Computed values

The (1 0 0) surface plane of Al6Os2Ni3 [Immm, No. 71] (spin-unpolarized) was studied in r²SCAN, where its surface energy equals 2.0 J/m2.

Within r²SCAN, the (1 1 0) surface plane of tetragonal chromium monoboride is found to have a surface energy of 2.9 J/m2.

The (0 0 1) surface plane of SnIrTi6O [Pmn21, No. 31] was studied in PBEsol, where its surface energy equals 1.9 J/m2.

Within r²SCAN, the (100) surface of Cs2HfO3 [Cmcm] is found to have a surface energy of 0.3 J/m2.

Within PBEsol, the (311) surface of Ti2WNi [Fm-3m] (no spin) is found to have a surface energy of 2.8 J/m2.

Within r²SCAN, the (2 1 1) surface plane of TaHfBaNaO6 [F-43m, No. 216] is found to have a surface energy of 1.4 J/m2.

The (10-11) surface of ZrSn2O6 [P-31m] was studied in r²SCAN, where its surface energy equals 1.2 J/m2.

The (130) surface of LaLuSe3 [Cmcm] was studied in r2SCAN+rVV10, where its surface energy equals 0.7 J/m2.

The (021) surface of Pb2PdSn3O12 [Cmmm] was studied in r2SCAN+rVV10 (remark: may be polar), where its surface energy equals 1.6 J/m2.

Within r²SCAN, the (01-12) surface of RbBa2Pt8 [R3m] is found to have a surface energy of 1.0 J/m2.

The (1 1 0) surface plane of ordered Sr0.75Ca0.25O2 [I4/mcm, No. 140] was studied in r²SCAN, where its surface energy equals 0.7 J/m2.

Within r²SCAN, the (2 1 0) surface plane of In7AgY8O24 [P-1, No. 2] is found to have a surface energy of 1.2 J/m2.